Computed values

r²SCAN gives ordered Cs0.5Rb0.5AuHg [P-3m1, No. 164] a states at Fermi level with spin-orbit coupling of 0.27 per eV per atom.

r²SCAN predicts that AgB2S4O16 [P-1, No. 2] has an other spins edge below the valence band top of 0.22 eV and an other spins edge above the conduction band bottom of 5.22 eV.

r²SCAN+U+rVV10 predicts that cesium lithium manganese chloride (CsLiMnCl4) [P21/m, No. 11] has a distance to the next valence band of its spin of 0.27 eV.

r²SCAN gives ZnNa2AsH [P21/m, No. 11] a distance to the next valence band of 0.25 eV.

r²SCAN+rVV10 predicts that SrK4P2S8 [Ibam, No. 72] has an electron mass (along c) of 1.8 m_e, an electron mass (along b) of 3.0 m_e and an electron mass (along a) of 5.1 m_e.

r²SCAN+rVV10 gives potassium lanthanum actinium sulfide (K2LaAcS4) [P2/m, No. 10] an electron effective mass of 0.70 m_e.

r²SCAN predicts that intermetallic Sc4FeGa12 [Im-3m, No. 229] has a mean Bader charge (Sc) of 1.46 e, a mean Bader charge (Fe) of -0.23 e and a mean Bader charge (Ga) of -0.47 e.

r²SCAN predicts that yttrium cobalt silicide (YCoSi) [Pnma, No. 62] has a resistivity times mean free path along worst axis of 32.3 ×10⁻¹⁶ Ω m².

r²SCAN shifted to the HSE06 gap gives Ag2YSbSe4 [P2/m, No. 10] a refractive index at long wavelengths of 3.69, an electronic permittivity of 13.6, a refractive index at 589 nm of 5.13, a birefringence at long wavelengths of 0.311, a birefringence at 589 nm of 1.250 and an onset of direct absorption at 1 per μm of 1.49 eV.

r²SCAN+rVV10 gives C7H6N4O4 [P-1, No. 2] an energy above hull of 545 meV/atom, a cohesive energy of 4.75 eV/atom and a density of 1.78 g/cm³.

r²SCAN shifted to the HSE06 gap gives thallium lanthanum neptunium oxide (Tl4LaNp3O12) [Im-3m, No. 229] a refractive index at long wavelengths of 2.25, an electronic permittivity of 5.05, a refractive index at 589 nm of 2.33, a Abbe number of 15, an onset of direct absorption at 1 per μm of 2.95 eV and a calculated onset above band gap of 0.20 eV.

r²SCAN gives strontium platinum nitride (Sr6Pt2N) [P21/c, No. 14] a states at the Fermi level of 0.48 per eV per atom.

r²SCAN gives intermetallic TmAgSn [P-62m, No. 189] a mean interband ε2 from 800 to 2500 nm of 20.

r²SCAN+rVV10 shifted to the HSE06 gap gives barium ruthenium chloride (BaRuCl6) [C2/c, No. 15] a refractive index at 589 nm (at 16° from c) of 2.15, a refractive index at 589 nm (along b) of 2.18 and a refractive index at 589 nm (at 20° from a) of 2.34.

r²SCAN gives scandium zirconium iron antimonide (Sc3Zr3FeSb2) [P-62m, No. 189] a mean Bader basin volume (Sc) of 12.6 Å³, a mean Bader basin volume (Zr) of 20.4 Å³, a mean Bader basin volume (Fe) of 27.9 Å³ and a mean Bader basin volume (Sb) of 33.3 Å³.

r²SCAN+U gives zinc vanadium tungsten oxide (Zn2VWO6) [P21/c, No. 14] a bulk modulus of 205 GPa.